Calculated properties

When HfCl4 adsorbed on a full inhibitor layer of trimethoxy(propyl)silane (bound by Si(nPr)(OMe)3 + H* → SiC5H13O2* + CH4O; 1.6 per nm²), less one molecule per cell, on a-Ta$_2$O$_5$ slab with 4.7 surface OH per nm² (in-plane cell area 1.27 nm²) is calculated with r²SCAN+rVV10 (remark: one patch of a glass that a learned potential made; the slab has a lower form), the d(Cl_ads–H_surf), shortest is 2.05 angstrom, the d(Hf_ads–O_surf), shortest is 2.28 angstrom, the precursor Hf height above the top non-hydrogen atom of the undisturbed layer is 0.3 angstrom and the Bader charge of the adsorbate is -0.07 e.
We ran r²SCAN+rVV10 on PCl3 adsorbed on methylated a-SiO$_2$ slab modeling SiOCH, bearing 2.8 Si-CH$_3$ groups and 1.4 OH groups per nm² (in-plane cell area 1.45 nm²) (remark: one patch of a glass that a learned potential made; the slab may have a lower form) and found that its d(Cl_ads–H_surf), shortest is 2.62 angstrom and its Bader charge of the adsorbate is 0.02 e.
When MoO2Cl2 adsorbed on a full inhibitor layer of ethanol (bound by EtOH + OH* → C2H5O* + H2O; 5.4 per nm²) on a-Al$_2$O$_3$ slab with 7.2 surface OH per nm² (in-plane cell area 1.11 nm²) is calculated with r²SCAN+rVV10 (remark: one patch of a glass that a learned potential made; the slab has a lower form), the d(Cl_ads–H_surf), shortest is 2.04 angstrom, the nearest-neighbor distance from the molecule's Mo to inhibitor O is 2.04 angstrom, the precursor Mo height above the top non-hydrogen atom of the undisturbed layer is -1.5 angstrom and the Bader charge of the adsorbate is -0.20 e.
When HfCl4 adsorbed on a full inhibitor layer of butanoic acid (bound by nPrCOOH + NH2* → C4H7O2* + NH3; 4.3 per nm²), less one molecule per cell, on a-Si$_3$N$_4$ with an areal density of 4.3 per nm² for NH$_2$ and 4.3 per nm² for NH (in-plane cell area 1.16 nm²) is calculated with r²SCAN+rVV10 (remark: one patch of a glass that a learned potential made; the slab has a lower form), the d(Cl_ads–H_surf), shortest is 2.31 angstrom, the d(Hf_ads–N_surf), shortest is 2.42 angstrom, the nearest-neighbor distance from the molecule's Hf to inhibitor O is 2.21 angstrom, the precursor Hf height above the top non-hydrogen atom of the undisturbed layer is -2.2 angstrom and the Bader charge of the adsorbate is -0.09 e.
We ran r²SCAN+rVV10 on MoCl5 adsorbed on a full inhibitor layer of butylphosphonic acid (bound by BuPO3H2 + OH* → PC4H10O3* + H2O; 1.4 per nm²) on amorphous WO$_3$ slab with a surface OH density of 4.1 per nm², modeling the native oxide on tungsten (in-plane cell area 1.46 nm²) (remark: one patch of a glass that a learned potential made) and found that its d(Cl_ads–H_surf), shortest is 2.05 angstrom, its nearest-neighbor distance from the molecule's Mo to inhibitor O is 2.05 angstrom, its precursor Mo height above the top non-hydrogen atom of the undisturbed layer is -0.2 angstrom and its Bader charge of the adsorbate is -0.14 e.